Computed values

With r2SCAN meta-GGA, we obtain for a (110) slab of orthorhombic CaAgO₂ in Cmme (top layer half a plane of CaAg, then 2 O) a mean in-plane tensile surface stress of -0.2 N/m.
With r2SCAN meta-GGA, we obtain for a (001) slab of α-titanium(II) oxide (top layer half a plane of O, then TiO) a perpendicular relaxation of the outermost oxygen atoms away from the slab's central plane of -0.25 Å.
With r²SCAN+rVV10, we obtain for a (111) slab of triclinic triarsenic acid in P1̄ (top layer H, then half a plane of O, half a plane of O and O) a filled surface-state position with respect to the VB maximum of 0.66 eV and a mean in-plane tensile surface stress of 0.6 N/m.
Calculations on a (201̄) slab of monoclinic Hf₅S₈ in C2/m (top layer 4 S, then 4 Hf and, on the other side, top layer Hf, then 4 S) with r2SCAN meta-GGA yield a surface energy averaged over both terminations of 0.72 J/m² and a mean direction-averaged surface stress (tensile positive) of -0.5 N/m.